Within r²SCAN, of the electrons alone, at long wavelengths, PbBrCl in Pnma is found to have a birefringence of 0.062 and a real part of the refractive index of 2.330.

Within HSE, rhombohedral IrRbS₂ in R3̄m, No. 166 is found to have a theoretical E_g^dir of 2.48 eV.

Within HSE06+D3, Ag2Ga2TeSe3 in C2 is found to have a formation energy of -0.47 eV/atom.

tetragonal Pd₂CaGe₂ in I4/mmm, No. 139 was studied in r²SCAN, from the Fermi surface, where its average plasma frequency ω_p equals 5.47 eV.

Within r²SCAN+rVV10, monoclinic MoTeO₅ in Pc, No. 7 (without spin polarization) is found to have a volume of 14.0 Å³/atom.

NaBa2BiO in P4/mmm was studied in GGA-PBEsol, where its PBEsol (∂P/∂T)_V at 300 K equals 2.47 MPa/K and its adiabatic temperature rise per unit pressure at 300 K (PBEsol) equals 13.1 K/GPa.

rhombohedral ReMg₂LiO₆ in R3, No. 146 was studied in r²SCAN, where its formation energy equals -2.33 eV/atom.

Within r²SCAN, tetragonal Ru₂TcSi₂ in I4mm, No. 107 is found to have a magnetic moment of 0.00 μB/atom.

tetragonal PbCaBa₂F₈ in I4/mmm, No. 139 was studied in r²SCAN, where its D_calc equals 5.34 g/cm3, its decomposition energy (negative if stable) equals 35 meV atom⁻¹ and its cohesive energy E_c equals 5.09 eV/atom.

Within r²SCAN, monoclinic BeLiN in P2₁/c, No. 14 is found to have a D_calc of 2.01 g/cm3 and a decomposition energy (negative if stable) of 111 meV atom⁻¹.

Within r²SCAN, monoclinic Pt₂PaTh in P2₁/c, No. 14 is found to have a Fermi velocity v_F of 2.34 10⁵ m/s.

hexagonal ordered Hf₀.₂₅Zr₀.₇₅ in P6₃/mmc, No. 194 was studied in r²SCAN, where its D_calc equals 8.10 g/cm3, its cohesive energy E_c equals 5.80 eV/atom and its N(E_F) equals 1.251 per eV per atom.

Within PBEsol, at 300 K with vibrations, hexagonal MoZrP in P6̄2m, No. 189 is found to have a V(300 K) from PBEsol including phonons of 15.70 Å³/atom.

Within r²SCAN, rhombohedral Al₄Be₂BC₃ in R3̄m, No. 166 is found to have a magnetic moment of 0.00 μB/atom.

Within GGA-PBEsol, Ca2Cu3ZnSi4 in P-4m2 is found to have a formation energy of -0.44 eV/atom.

rhombohedral BaNaK₃Sb₂ in R3m, No. 160 (element: Ba) was studied in r²SCAN+rVV10, harmonic, where its r2SCAN wavenumber of the lowest Γ-point optical phonon (negative when imaginary) equals 52 cm-1, its highest optical phonon frequency at the Gamma point calculated with r2SCAN without LO/TO splitting equals 178 cm-1, its lowest r2SCAN vibrational frequency among modes that double the unit cell (negative for an imaginary mode) equals 14 cm-1, its wavenumber of the largest imaginary mode at the r²SCAN level (written as negative, 0 if absent) equals 0 cm-1, its upper limit of the r2SCAN phonon spectrum equals 183 cm-1 and its r2SCAN phonon frequency averaged over all modes equals 93 cm-1.

rhombohedral InFeO₃ in R3m, No. 160 was studied in r²SCAN, where its D_calc equals 6.18 g/cm3, its decomposition energy (negative if stable) equals 24 meV atom⁻¹ and its cohesive energy E_c equals 4.86 eV/atom.

Within r²SCAN, Y2RuIn in P4/mmm is found to have a volume of 23.2 Å³/atom.

orthorhombic PdKH₂ in Cmcm, No. 63 was studied in r²SCAN, where its formation energy equals -0.31 eV/atom.

Within r²SCAN, triclinic Lu₃Ge₂F₁₇ in P1̄, No. 2 is found to have a static dielectric constant of 7.4.

Within r²SCAN+rVV10, rhombohedral BaNa₄O₃ in R3̄m, No. 166 is found to have a D_calc of 3.71 g/cm3, a decomposition energy (negative if stable) of 4 meV atom⁻¹ and a cohesive energy E_c of 3.65 eV/atom.

monoclinic PbBa₂O₃ in P2, No. 3 was studied in r²SCAN+rVV10, where its formation energy equals -2.34 eV/atom.

monoclinic CeBa₂Rb₂O₅ in C2, No. 5 was studied in DD-r²SCANH with spin-orbit coupling, where its lowest direct band-to-band transition energy minus band gap in DD-r2SCANH equals 0.05 eV.

monoclinic InTeBr in P2₁/c, No. 14 was studied in G0W0@r²SCAN (with r²SCAN's spin-orbit coupling added), where its theoretical G0W0+SOC direct band gap equals 2.80 eV and its theoretical energy of the minimum direct gap above E_g in G₀W₀ with SO coupling equals 0.00 eV.